Calculated properties

perovskite-type SrTiO3 in which zirconium replaces 1 of the titanium atoms in 8 formula units, fully optimized at 0 GPa | GGA-PBEsol (remark: not checked against measurements) | energy measured from the phase-separated perovskites 0.875 SrTiO3 + 0.125 SrZrO3 38.6 meV per formula unit